First-principles data

| formula | case | functional | remark | result |
|---|---|---|---|---|
| amorphous Si3N4 with 4.3 NH2 and 4.3 NH per nm² | bis(ethylcyclopentadienyl)ruthenium adsorbed on a full inhibitor layer of butanoic acid (bound by nPrCOOH + NH2* → C4H7O2* + NH3; 4.3 per nm²), 1.16 nm² cell | transition-state theory on ωB97M-V//r2SCAN+rVV10 | not checked against measurements; one patch of a glass that a learned potential made; the slab has a lower form; with estimated vibrations | Arrhenius activation energy of molecular desorption (250 °C) 0.87 eV; log10 of the rate constant of molecular desorption in s⁻¹ (150 °C) 7.8; log10 of the rate constant of molecular desorption in s⁻¹ (250 °C) 9.9; log10 of the rate constant of molecular desorption in s⁻¹ (350 °C) 11.2 |
| OH-terminated amorphous Al2O3 (7.2 OH nm⁻²) | bis(ethylcyclopentadienyl)ruthenium adsorbed on a full inhibitor layer of acetylacetone (enol) (bound by Hacac + OH* → C5H7O2* + H2O; 3.6 per nm²), 1.11 nm² cell | transition-state theory on HSE06-D3(BJ)//r2SCAN+rVV10 | not checked against measurements; crowded by its periodic images; one patch of a glass that a learned potential made; the slab has a lower form; with estimated vibrations | Arrhenius activation energy of molecular desorption (250 °C) 0.65 eV; log10 of the rate constant of molecular desorption in s⁻¹ (150 °C) 10.5; log10 of the rate constant of molecular desorption in s⁻¹ (250 °C) 12.0; log10 of the rate constant of molecular desorption in s⁻¹ (350 °C) 13.0 |
| Ru (0001), bare | bis(ethylcyclopentadienyl)ruthenium adsorbed on a full inhibitor layer of aniline (bound by aniline → C6H6N* + ½ H2; 1.9 per nm²), 1.57 nm² cell | transition-state theory on rev-vdW-DF2//r2SCAN+rVV10 | not checked against measurements; with estimated vibrations | Arrhenius activation energy of molecular desorption (250 °C) 0.75 eV; log10 of the rate constant of molecular desorption in s⁻¹ (150 °C) 9.2; log10 of the rate constant of molecular desorption in s⁻¹ (250 °C) 11.0; log10 of the rate constant of molecular desorption in s⁻¹ (350 °C) 12.1 |
| methylated a-SiO2 (SiOCH model) with 2.8 Si-CH3 and 1.4 OH per nm² | Si2H6 adsorbed, 1.45 nm² cell | transition-state theory on r2SCAN+rVV10 | not checked against measurements; one patch of a glass that a learned potential made; the slab may have a lower form | Arrhenius activation energy of molecular desorption (250 °C) 0.29 eV; log10 of the prefactor of molecular desorption in s⁻¹ (250 °C) 15.2; log10 of the rate constant of molecular desorption in s⁻¹ (150 °C) 11.7; log10 of the rate constant of molecular desorption in s⁻¹ (250 °C) 12.4; log10 of the rate constant of molecular desorption in s⁻¹ (350 °C) 12.8; log10 of the rate constant of molecular desorption in s⁻¹ (450 °C) 13.1 |
| W (110), bare | tetrakis(dimethylamido)hafnium adsorbed on a full inhibitor layer of pyrrole (bound by pyrrole → C4H4N* + ½ H2; 4.7 per nm²), 1.48 nm² cell | transition-state theory on rev-vdW-DF2//r2SCAN+rVV10 | not checked against measurements; with estimated vibrations | Arrhenius activation energy of molecular desorption (250 °C) 0.79 eV; log10 of the rate constant of molecular desorption in s⁻¹ (150 °C) 9.6; log10 of the rate constant of molecular desorption in s⁻¹ (250 °C) 11.5; log10 of the rate constant of molecular desorption in s⁻¹ (350 °C) 12.7 |
| pristine TiN(100) | tricarbonyl(trimethylenemethane)ruthenium adsorbed on a full inhibitor layer of N,N-dimethylaniline (bound by PhNMe2 → C8H10N* + ½ H2; 2.2 per nm²), less one molecule per cell,, 1.78 nm² cell | transition-state theory on r2SCAN+rVV10 | not checked against measurements; its electronic state is in doubt; with estimated vibrations | Arrhenius activation energy of molecular desorption (250 °C) 1.06 eV; log10 of the prefactor of molecular desorption in s⁻¹ (250 °C) 19.3; log10 of the rate constant of molecular desorption in s⁻¹ (150 °C) 6.7; log10 of the rate constant of molecular desorption in s⁻¹ (250 °C) 9.1; log10 of the rate constant of molecular desorption in s⁻¹ (350 °C) 10.7 |